{"formula": "scandium gallium oxide (Sc₃GaO₆)", "sg": "Cmc2₁", "case": "neutral oxygen-site vacancy (site 1 of 4), pure-element reservoirs, 40-atom supercell", "xc": "PBEsol", "ΔEf [eV]": 4.52}
{"formula": "Hf-V-Zn compound Hf₂VZn", "sg": "P4/mmm", "case": "neutral zinc-on-vanadium antisite, pure-element reservoirs, 32-atom supercell", "xc": "PET-OMat-S (machine-learned potential)", "ΔEf [eV]": -0.52}
{"formula": "Hf2ZnC", "sg": "P21/m", "case": "neutral Zn vacancy, 32-atom cell, from the pure elements", "xc": "PBEsol", "ΔEf [eV]": 2.17}
{"formula": "Cu2STe", "sg": "I-42d", "case": "neutral S vacancy, 32-atom cell, from the pure elements", "xc": "PBEsol", "ΔEf [eV]": 1.77}
{"formula": "zirconium sulfide (Zr₂S₃)", "sg": "P3̄1c", "case": "neutral interstitial xenon, 40-site supercell, μ_S at the S-rich limit", "xc": "revTPSS", "remark": "doubtful: it includes the strain energy of another functional's geometry", "ΔEf [eV]": 5.40}
{"formula": "Hg₂SeTe", "sg": "R3m", "case": "neutral selenium self-interstitial, pure-element reservoirs, 32-atom supercell", "xc": "r²SCAN", "ΔEf [eV]": 0.82}
{"formula": "Ba-Ag-In-Ga compound Ba₂Ag₃In₄Ga", "sg": "P4̄m2", "case": "neutral barium-site vacancy, pure-element reservoirs, 30-atom supercell", "xc": "optB88-vdW", "ΔEf [eV]": 3.20}
{"formula": "CaCo₂SiP", "sg": "I4mm", "case": "neutral silicon-site vacancy, pure-element reservoirs, 25-atom supercell", "xc": "vdW-DF-cx", "remark": "doubtful: it includes the strain energy of another functional's geometry", "ΔEf [eV]": 3.03}